With r²SCAN+U, we obtain for Cu2NiSiO5 (C2/m) a magnetisation with non-collinear order allowed of 0.00 T and a ΔE = E(FM) − E(lowest order, noncollinear included) of 6 meV per magnetic atom.